compound, symmetry, method, magnitude of the spin polarisation of the Fermi-level density of states [%]
U2AsSe, "C2/c, no. 15", r2SCAN+rVV10, 24
TiFeSi, "P-62m, no. 189", r2SCAN, 29